DFT results

We ran scalar-relativistic ωB97M-V on an isolated neutral Ar–Mo atom pair (most stable electronic state found, E = 0 for the dissociated atoms) (remark: not checked against measurements) and found that its interaction potential at an internuclear distance of 1.2 Å is 55.96 eV, its interaction potential at an internuclear distance of 1.3 Å is 38.01 eV, its interaction potential at an internuclear distance of 1.4 Å is 25.99 eV, its interaction potential at an internuclear distance of 1.5 Å is 17.81 eV, its interaction potential at an internuclear distance of 1.6 Å is 12.19 eV and its interaction potential at an internuclear distance of 1.8 Å is 5.756 eV.
When an isolated neutral Se–Ba atom pair (most stable electronic state found, E = 0 for the dissociated atoms) is calculated with scalar-relativistic r²SCAN (remark: not checked against measurements), the interaction potential at an internuclear distance of 0.7 Å is 920.3 eV, the interaction potential at an internuclear distance of 0.8 Å is 556.8 eV, the interaction potential at an internuclear distance of 0.9 Å is 350.3 eV, the interaction potential at an internuclear distance of 1 Å is 230.4 eV, the interaction potential at an internuclear distance of 1.1 Å is 156.0 eV and the interaction potential at an internuclear distance of 1.2 Å is 106.9 eV.
We ran scalar-relativistic ωB97M-V on an isolated neutral Mg–Ar atom pair (most stable electronic state found, E = 0 for the dissociated atoms) (remark: not checked against measurements) and found that its interaction potential at an internuclear distance of 0.9 Å is 94.73 eV, its interaction potential at an internuclear distance of 1 Å is 67.90 eV, its interaction potential at an internuclear distance of 1.1 Å is 48.53 eV, its interaction potential at an internuclear distance of 1.2 Å is 34.06 eV, its interaction potential at an internuclear distance of 1.3 Å is 23.57 eV and its interaction potential at an internuclear distance of 1.4 Å is 16.24 eV.
We ran scalar-relativistic PBE0 on an isolated pair of neutral S and Au atoms (lowest electronic state found, relative to the separate atoms) (remark: not checked against measurements) and found that its interaction potential at an internuclear distance of 1.3 Å is 31.48 eV, its interaction potential at an internuclear distance of 1.4 Å is 18.73 eV, its interaction potential at an internuclear distance of 1.5 Å is 10.44 eV, its interaction potential at an internuclear distance of 1.6 Å is 5.082 eV, its interaction potential at an internuclear distance of 1.8 Å is -0.411 eV and its interaction potential at an internuclear distance of 2 Å is -2.288 eV.
We ran scalar-relativistic CCSD(T) on an isolated neutral Cr–Rb atom pair (most stable electronic state found, E = 0 for the dissociated atoms) (remark: not checked against measurements; less sure, as one determinant describes the pair poorly) and found that its interaction potential at an internuclear distance of 1 Å is 124.1 eV, its interaction potential at an internuclear distance of 2.2 Å is 1.125 eV, its interaction potential at an internuclear distance of 2.4 Å is 0.315 eV, its interaction potential at an internuclear distance of 2.6 Å is -0.175 eV and its interaction potential at an internuclear distance of 2.8 Å is -0.471 eV.
We ran scalar-relativistic MP2 on an isolated neutral K–La atom pair (most stable electronic state found, E = 0 for the dissociated atoms) (remark: not checked against measurements) and found that its interaction potential at an internuclear distance of 2.8 Å is 0.562 eV and its interaction potential at an internuclear distance of 3 Å is 0.280 eV.
When an isolated pair of neutral C and Cl atoms (lowest electronic state found, relative to the separate atoms) is calculated with scalar-relativistic MP2 (remark: not checked against measurements), the interaction potential at an internuclear distance of 1.4 Å is -3.054 eV.
When an isolated neutral Al–Pd atom pair (most stable electronic state found, E = 0 for the dissociated atoms) is calculated with scalar-relativistic ωB97M-V (remark: not checked against measurements), the interaction potential at an internuclear distance of 1.8 Å is -0.620 eV and the interaction potential at an internuclear distance of 2 Å is -2.094 eV.
We ran scalar-relativistic LDA on an isolated neutral As–Ag atom pair (most stable electronic state found, E = 0 for the dissociated atoms) (remark: not checked against measurements) and found that its interaction potential at an internuclear distance of 1.4 Å is 24.12 eV, its interaction potential at an internuclear distance of 1.5 Å is 14.22 eV, its interaction potential at an internuclear distance of 1.6 Å is 7.879 eV, its interaction potential at an internuclear distance of 1.8 Å is 1.198 eV, its interaction potential at an internuclear distance of 2 Å is -1.441 eV and its interaction potential at an internuclear distance of 2.2 Å is -2.319 eV.
When an isolated pair of neutral Na and Mg atoms (lowest electronic state found, relative to the separate atoms) is calculated with scalar-relativistic Hartree-Fock (remark: not checked against measurements), the interaction potential at an internuclear distance of 0.35 Å is 909.7 eV, the interaction potential at an internuclear distance of 0.4 Å is 647.5 eV, the interaction potential at an internuclear distance of 0.45 Å is 477.3 eV, the interaction potential at an internuclear distance of 0.5 Å is 364.5 eV, the interaction potential at an internuclear distance of 0.6 Å is 235.9 eV and the interaction potential at an internuclear distance of 0.7 Å is 159.3 eV.
We ran scalar-relativistic ωB97M-V on an isolated pair of neutral Sr and Zr atoms (lowest electronic state found, relative to the separate atoms) (remark: not checked against measurements) and found that its interaction potential at an internuclear distance of 0.7 Å is 755.6 eV, its interaction potential at an internuclear distance of 0.8 Å is 479.6 eV, its interaction potential at an internuclear distance of 0.9 Å is 312.1 eV, its interaction potential at an internuclear distance of 1 Å is 205.6 eV, its interaction potential at an internuclear distance of 1.1 Å is 137.3 eV and its interaction potential at an internuclear distance of 1.2 Å is 92.05 eV.
We ran scalar-relativistic LDA on an isolated neutral Al–Zn atom pair (most stable electronic state found, E = 0 for the dissociated atoms) (remark: not checked against measurements) and found that its interaction potential at an internuclear distance of 0.5 Å is 763.8 eV, its interaction potential at an internuclear distance of 0.6 Å is 445.4 eV, its interaction potential at an internuclear distance of 0.7 Å is 266.4 eV, its interaction potential at an internuclear distance of 0.8 Å is 156.2 eV, its interaction potential at an internuclear distance of 0.9 Å is 93.71 eV and its interaction potential at an internuclear distance of 1 Å is 58.43 eV.
We ran scalar-relativistic MP2 on an isolated neutral B–Cu atom pair (most stable electronic state found, E = 0 for the dissociated atoms) (remark: not checked against measurements) and found that its interaction potential at an internuclear distance of 0.8 Å is 53.41 eV, its interaction potential at an internuclear distance of 0.9 Å is 31.58 eV, its interaction potential at an internuclear distance of 1 Å is 18.88 eV, its interaction potential at an internuclear distance of 1.1 Å is 10.98 eV, its interaction potential at an internuclear distance of 1.2 Å is 5.668 eV and its interaction potential at an internuclear distance of 1.3 Å is 2.178 eV.
When an isolated neutral Zr–Tl atom pair (most stable electronic state found, E = 0 for the dissociated atoms) is calculated with scalar-relativistic MP2 (remark: not checked against measurements), the interaction potential at an internuclear distance of 0.35 Å is 10891.9 eV.
When an isolated pair of neutral O and Ta atoms (lowest electronic state found, relative to the separate atoms) is calculated with scalar-relativistic LDA (remark: not checked against measurements), the interaction potential at an internuclear distance of 0.2 Å is 9163.8 eV, the interaction potential at an internuclear distance of 0.25 Å is 5595.0 eV, the interaction potential at an internuclear distance of 0.3 Å is 3627.6 eV, the interaction potential at an internuclear distance of 0.35 Å is 2418.9 eV, the interaction potential at an internuclear distance of 0.4 Å is 1659.2 eV and the interaction potential at an internuclear distance of 0.45 Å is 1172.8 eV.
We ran scalar-relativistic ωB97M-V on an isolated neutral Sb–Cs atom pair (most stable electronic state found, E = 0 for the dissociated atoms) (remark: not checked against measurements) and found that its interaction potential at an internuclear distance of 2.4 Å is 1.430 eV, its interaction potential at an internuclear distance of 2.6 Å is 0.388 eV, its interaction potential at an internuclear distance of 2.8 Å is -0.421 eV and its interaction potential at an internuclear distance of 3 Å is -0.923 eV.
We ran scalar-relativistic ωB97M-V on an isolated pair of neutral Fe and Mo atoms (lowest electronic state found, relative to the separate atoms) (remark: not checked against measurements) and found that its interaction potential at an internuclear distance of 2 Å is 0.117 eV.
We ran scalar-relativistic PBE0 on an isolated neutral H–K atom pair (most stable electronic state found, E = 0 for the dissociated atoms) (remark: not checked against measurements) and found that its interaction potential at an internuclear distance of 0.05 Å is 3925.0 eV, its interaction potential at an internuclear distance of 0.07 Å is 2515.9 eV, its interaction potential at an internuclear distance of 0.1 Å is 1507.7 eV, its interaction potential at an internuclear distance of 0.125 Å is 1068.3 eV, its interaction potential at an internuclear distance of 0.15 Å is 796.6 eV and its interaction potential at an internuclear distance of 0.2 Å is 493.6 eV.
When an isolated neutral Rh–Hg atom pair (most stable electronic state found, E = 0 for the dissociated atoms) is calculated with scalar-relativistic Hartree-Fock (remark: not checked against measurements), the interaction potential at an internuclear distance of 1.5 Å is 38.17 eV, the interaction potential at an internuclear distance of 1.6 Å is 26.07 eV, the interaction potential at an internuclear distance of 1.8 Å is 12.12 eV, the interaction potential at an internuclear distance of 2 Å is 5.307 eV, the interaction potential at an internuclear distance of 2.2 Å is 2.237 eV and the interaction potential at an internuclear distance of 2.4 Å is 0.894 eV.
When an isolated pair of neutral O and Ag atoms (lowest electronic state found, relative to the separate atoms) is calculated with scalar-relativistic CCSD(T) (remark: not checked against measurements), the interaction potential at an internuclear distance of 1.8 Å is -1.543 eV.
When an isolated neutral F–Cs atom pair (most stable electronic state found, E = 0 for the dissociated atoms) is calculated with scalar-relativistic r²SCAN (remark: not checked against measurements), the interaction potential at an internuclear distance of 1.1 Å is 45.78 eV, the interaction potential at an internuclear distance of 1.2 Å is 26.97 eV, the interaction potential at an internuclear distance of 1.3 Å is 15.52 eV, the interaction potential at an internuclear distance of 1.4 Å is 8.372 eV, the interaction potential at an internuclear distance of 1.5 Å is 3.740 eV and the interaction potential at an internuclear distance of 1.6 Å is 0.623 eV.
We ran scalar-relativistic Hartree-Fock on an isolated pair of neutral Cl and Cs atoms (lowest electronic state found, relative to the separate atoms) (remark: not checked against measurements) and found that its interaction potential at an internuclear distance of 1.2 Å is 90.10 eV, its interaction potential at an internuclear distance of 1.3 Å is 62.60 eV, its interaction potential at an internuclear distance of 1.4 Å is 43.49 eV, its interaction potential at an internuclear distance of 1.5 Å is 30.48 eV, its interaction potential at an internuclear distance of 1.6 Å is 21.50 eV and its interaction potential at an internuclear distance of 1.8 Å is 10.21 eV.
We ran scalar-relativistic ωB97M-V on an isolated neutral O–Xe atom pair (most stable electronic state found, E = 0 for the dissociated atoms) (remark: not checked against measurements) and found that its interaction potential at an internuclear distance of 0.5 Å is 865.8 eV, its interaction potential at an internuclear distance of 0.6 Å is 494.9 eV, its interaction potential at an internuclear distance of 0.7 Å is 302.2 eV, its interaction potential at an internuclear distance of 0.8 Å is 191.0 eV, its interaction potential at an internuclear distance of 0.9 Å is 119.8 eV and its interaction potential at an internuclear distance of 1 Å is 73.11 eV.
We ran scalar-relativistic MP2 on an isolated pair of neutral N and Os atoms (lowest electronic state found, relative to the separate atoms) (remark: not checked against measurements) and found that its interaction potential at an internuclear distance of 0.2 Å is 8344.4 eV, its interaction potential at an internuclear distance of 0.3 Å is 3332.2 eV, its interaction potential at an internuclear distance of 0.35 Å is 2230.7 eV, its interaction potential at an internuclear distance of 0.4 Å is 1536.6 eV, its interaction potential at an internuclear distance of 0.45 Å is 1090.6 eV and its interaction potential at an internuclear distance of 0.5 Å is 792.8 eV.
We ran scalar-relativistic LDA on an isolated pair of neutral Si and Mo atoms (lowest electronic state found, relative to the separate atoms) (remark: not checked against measurements) and found that its interaction potential at an internuclear distance of 1.8 Å is -1.331 eV, its interaction potential at an internuclear distance of 2 Å is -3.014 eV and its interaction potential at an internuclear distance of 2.2 Å is -3.267 eV.
When an isolated neutral O–Re atom pair (most stable electronic state found, E = 0 for the dissociated atoms) is calculated with scalar-relativistic CCSD(T) (remark: not checked against measurements; lacks spin-orbit coupling, which matters here), the interaction potential at an internuclear distance of 1.4 Å is -2.220 eV and the interaction potential at an internuclear distance of 1.5 Å is -4.269 eV.
When an isolated neutral Si–V atom pair (most stable electronic state found, E = 0 for the dissociated atoms) is calculated with scalar-relativistic MP2 (remark: not checked against measurements), the interaction potential at an internuclear distance of 1 Å is 65.22 eV, the interaction potential at an internuclear distance of 1.1 Å is 40.12 eV, the interaction potential at an internuclear distance of 1.2 Å is 25.21 eV, the interaction potential at an internuclear distance of 1.3 Å is 15.29 eV, the interaction potential at an internuclear distance of 1.4 Å is 10.12 eV and the interaction potential at an internuclear distance of 1.5 Å is 5.658 eV.
We ran scalar-relativistic Hartree-Fock on an isolated neutral Be–Rh atom pair (most stable electronic state found, E = 0 for the dissociated atoms) (remark: not checked against measurements) and found that its interaction potential at an internuclear distance of 0.125 Å is 8314.6 eV, its interaction potential at an internuclear distance of 0.15 Å is 6018.4 eV, its interaction potential at an internuclear distance of 0.2 Å is 3542.6 eV, its interaction potential at an internuclear distance of 0.25 Å is 2295.3 eV, its interaction potential at an internuclear distance of 0.3 Å is 1535.3 eV and its interaction potential at an internuclear distance of 0.35 Å is 1048.1 eV.
When an isolated neutral Mg–Ru atom pair (most stable electronic state found, E = 0 for the dissociated atoms) is calculated with scalar-relativistic r²SCAN (remark: not checked against measurements), the interaction potential at an internuclear distance of 0.5 Å is 1026.5 eV, the interaction potential at an internuclear distance of 0.6 Å is 574.5 eV, the interaction potential at an internuclear distance of 0.7 Å is 346.9 eV, the interaction potential at an internuclear distance of 0.8 Å is 220.6 eV, the interaction potential at an internuclear distance of 0.9 Å is 141.9 eV and the interaction potential at an internuclear distance of 1 Å is 90.94 eV.
We ran scalar-relativistic PBE0 on an isolated neutral Sr–Ba atom pair (most stable electronic state found, E = 0 for the dissociated atoms) (remark: not checked against measurements) and found that its interaction potential at an internuclear distance of 0.8 Å is 623.7 eV, its interaction potential at an internuclear distance of 0.9 Å is 404.8 eV, its interaction potential at an internuclear distance of 1 Å is 274.7 eV, its interaction potential at an internuclear distance of 1.1 Å is 191.2 eV, its interaction potential at an internuclear distance of 1.2 Å is 134.5 eV and its interaction potential at an internuclear distance of 1.3 Å is 95.84 eV.
When an isolated neutral S–Ag atom pair (most stable electronic state found, E = 0 for the dissociated atoms) is calculated with scalar-relativistic LDA (remark: not checked against measurements), the interaction potential at an internuclear distance of 2 Å is -2.724 eV and the interaction potential at an internuclear distance of 2.2 Å is -3.094 eV.
When an isolated neutral S–Pt atom pair (most stable electronic state found, E = 0 for the dissociated atoms) is calculated with scalar-relativistic LDA (remark: not checked against measurements), the interaction potential at an internuclear distance of 0.7 Å is 563.5 eV, the interaction potential at an internuclear distance of 0.8 Å is 340.9 eV and the interaction potential at an internuclear distance of 0.9 Å is 205.8 eV.